DFT results

Compound; Space group; System; Functional; Result
MnCr2Sb3; P-3m1, no. 164; -; SevenNet-0 (machine-learned potential); "G_Hill 34.22 GPa; modulus of elasticity (Hill average) 89.20 GPa; elastic stiffness coefficient c11 112.5 GPa; elastic stiffness coefficient c12 65.20 GPa; elastic stiffness coefficient c13 57.59 GPa; elastic stiffness coefficient c33 98.09 GPa"
Sc2PbZrO6; Pmn21; -; MACE-MPA-0 (machine-learned potential); "G_Hill 63.63 GPa; modulus of elasticity (Hill average) 166.7 GPa; Poisson's ratio (Voigt–Reuss–Hill average) 0.310; polycrystalline longitudinal sound velocity 6.087 km s⁻¹; v_t (polycrystal) 3.197 km s⁻¹; Debye temperature Θ_D from the average sound velocity 453.7 K"
InSc2N3; Immm, no. 71; -; GGA-PBE; "G_Hill 117.7 GPa; modulus of elasticity (Hill average) 291.0 GPa"
ZrGeO4; P2/c, no. 13; -; CHGNet 0.3.0 (machine-learned potential); "G_Hill 52.12 GPa; modulus of elasticity (Hill average) 140.9 GPa; Poisson's ratio (Voigt–Reuss–Hill average) 0.352; polycrystalline longitudinal sound velocity 6.780 km s⁻¹; v_t (polycrystal) 3.241 km s⁻¹; Debye temperature Θ_D from the average sound velocity 465.0 K"
Sn2LaKO6; P4/mmm, no. 123; -; MACE-MPA-0 (machine-learned potential); "G_Hill 81.99 GPa; modulus of elasticity (Hill average) 207.5 GPa; Poisson's ratio (Voigt–Reuss–Hill average) 0.266; polycrystalline longitudinal sound velocity 6.464 km s⁻¹; v_t (polycrystal) 3.652 km s⁻¹; Debye temperature Θ_D from the average sound velocity 504.0 K"
FeRuS4; P2/m, no. 10; -; WC; "G_Hill 122.6 GPa; modulus of elasticity (Hill average) 297.8 GPa; Poisson's ratio (Voigt–Reuss–Hill average) 0.215; polycrystalline longitudinal sound velocity 7.810 km s⁻¹; v_t (polycrystal) 4.707 km s⁻¹"
GaSc5N6; P2/m, no. 10; -; PET-MAD-S 1.6 (machine-learned potential); "G_Hill 145.8 GPa; modulus of elasticity (Hill average) 353.3 GPa"
NbHfO4; Pc, no. 7; -; SevenNet-l3i5 (machine-learned potential); "G_Hill 64.73 GPa; modulus of elasticity (Hill average) 173.6 GPa; Poisson's ratio (Voigt–Reuss–Hill average) 0.341; polycrystalline longitudinal sound velocity 5.787 km s⁻¹; v_t (polycrystal) 2.841 km s⁻¹; Debye temperature Θ_D from the average sound velocity 419.9 K"
WSiC2; I-42d; -; MACE-MPA-0 (machine-learned potential); "G_Hill 61.53 GPa; modulus of elasticity (Hill average) 166.9 GPa; elastic stiffness coefficient c11 287.6 GPa; elastic stiffness coefficient c12 185.1 GPa; elastic stiffness coefficient c13 160.2 GPa; elastic stiffness coefficient c33 203.8 GPa"
AlLa; Pm-3m; -; PET-OMat-S (machine-learned potential); "G_Hill 29.99 GPa; modulus of elasticity (Hill average) 74.87 GPa; elastic stiffness coefficient c11 70.04 GPa; elastic stiffness coefficient c12 39.36 GPa; elastic stiffness coefficient c44 46.87 GPa; Poisson's ratio (Voigt–Reuss–Hill average) 0.248"
ordered CdS0.25Se0.25Te0.5; Pm, no. 6; -; GGA-PBE; "G_Hill 14.21 GPa; modulus of elasticity (Hill average) 38.21 GPa"
NbAs; I41md, no. 109; in the unit cell of NbP; PET-MAD-S 1.6 (machine-learned potential); "G_Hill 112.5 GPa; modulus of elasticity (Hill average) 290.0 GPa; elastic stiffness coefficient c11 366.9 GPa; elastic stiffness coefficient c12 218.6 GPa; elastic stiffness coefficient c13 167.7 GPa; elastic stiffness coefficient c33 272.0 GPa"